First-principles data

crystal; space group; case; functional; result
intermetallic Mg5HfPd6; Immm; -; r2SCAN; maximum ρλ over the transport axes 15.0 ×10⁻¹⁶ Ω m²
intermetallic La6RhIrPt2; R3; 193Ir Mössbauer effect; r2SCAN; iridium isomer shift referenced to metallic iridium 3.63 mm/s
ordered Mg0.5Cd0.5Se; Cm; -; r²SCAN+rVV10 shifted to the HSE06 gap; "calculated absorption onset energy minus bandgap 0.06 eV; direct absorption onset at α = 10 μm⁻¹ 3.59 eV; direct optical absorption coefficient α at λ = 589 nm 0.00 per μm; theoretical maximum power conversion efficiency of a 0.5 μm thick solar cell from direct absorption 11.5 %"
Ti2CoIr2CuAl2; P-4m2; -; r2SCAN; "elastic stiffness C11 342 GPa; elastic stiffness C12 94.9 GPa; elastic stiffness C13 167 GPa; elastic stiffness C33 265 GPa; elastic stiffness C44 125 GPa; elastic stiffness C66 51.4 GPa"
intermetallic Y2NiCu3Ga4; P-4m2; -; r2SCAN; "reflectance (λ = 450 nm) 47 %; reflectance (λ = 550 nm) 50 %; reflectance (λ = 633 nm) 64 %; reflectance (λ = 650 nm) 67 %"
RbPaSe2Cl; P21/m; -; r²SCAN+rVV10; mean atomic volume 34.1 Å³/atom
NiAl6Ge2; P-62m; -; r2SCAN; mean atomic volume 15.9 Å³/atom
Rb2TaOCl5; I4mm; -; r²SCAN+rVV10; mean atomic volume 26.4 Å³/atom
intermetallic WRhPd; Cmcm; -; r2SCAN; "ε″ (interband, 3 eV) 31; ε″ (interband, 5 eV) 10"
CuNi2(PO4)2; P-1; -; r²SCAN+U; "effective electron mass along a direction 12° from [010] 5.7 m0; electron eff. mass (13° off the (100) normal) 13 m0"
LaCu3Si; I4mm; -; r2SCAN; "nearest-neighbour bond length d(Cu–Si) 2.36 Å; nearest-neighbour bond length d(La–Cu) 3.14 Å"
intermetallic LaAgAl2; R-3m; -; r2SCAN; "mean Bader effective charge QB of La 1.25 e; mean Bader effective charge QB of Ag -1.28 e; mean Bader effective charge QB of Al 0.01 e"
potassium lead plutonium bromide KPb2PuBr8; P2/m; -; r²SCAN+rVV10; "me* (DOS) 6.2 m0; effective density of states in the conduction band at 300 K 3.8e+20 per cm³; energy separation to the next conduction band of the same spin 0.04 eV; exchange splitting between the conduction band minima of the two spin channels 1.36 eV; hole density-of-states effective mass 19 m0; Nv at 300 K 2.1e+21 per cm³"
C10H12CoNO7P; P-1; -; r²SCAN+rVV10; "shear elastic modulus 13.8 GPa; Young modulus 35.5 GPa; Poisson ratio (ν) 0.29; mass density 2.04 g/cm^3; B 21.4 GPa; A^U 2.9"
intermetallic ThNi; Pnma; -; r2SCAN; bulk modulus K 83 GPa
intermetallic Ba4Pd3Ga; Pmm2; -; r2SCAN; "number of 4p electrons per gallium atom in filled states 2.8; occupied Ga 4p band center relative to the Fermi level -1.53 eV"
intermetallic Zr4RhCu3; R-3m; -; r2SCAN; "CIELAB lightness L* 77; CIELAB red-green coordinate a* 2; CIELAB b* 12; chroma in the CIE L*a*b* colour space 13"
Y2CSe; P63/mmc; -; r2SCAN; "me* (DOS) 0.88 m0; effective density of states in the conduction band at 300 K 2.1e+19 per cm³; ΔE to next CB 0.38 eV; valence-band hole effective mass 0.43 m0; hole density-of-states effective mass 0.65 m0; Nv at 300 K 1.3e+19 per cm³"
intermetallic Pd8Ag2Al; C2/m; -; r2SCAN; average interband ε₂ between 800 and 2500 nm 47
Eu2As6O11; P1; -; r2SCAN; heat of formation -1.75 eV/atom
Ra2MgB6O12; R-3; -; r²SCAN + SOC; "magnitude of the valence-band spin splitting 0.00 meV; linear spin-splitting coefficient for holes 0.00 eV Å; energy separation of the spin-split conduction bands 0.00 meV; coefficient α of the linear-in-k spin splitting in the conduction band 0.00 eV Å"
intermetallic LaY12Co6; Im-3; -; r2SCAN; magnetization M 0.15 μB per atom
magnesium copper germanide MgCu4Ge2; R-3m; -; r2SCAN; "nearest-neighbour bond length d(Cu–Ge) 2.44 Å; first-neighbor distance r(Cu–Cu) 2.47 Å; nearest-neighbour bond length d(Mg–Ge) 2.87 Å"
Hf4C2SbTe; P-6m2; -; r2SCAN; "absorption cross section per unit volume of a small sphere in water from 400 to 700 nm 19 μm²/μm³; absorption cross section per unit volume of a small sphere in water from 700 to 1350 nm 5.5 μm²/μm³"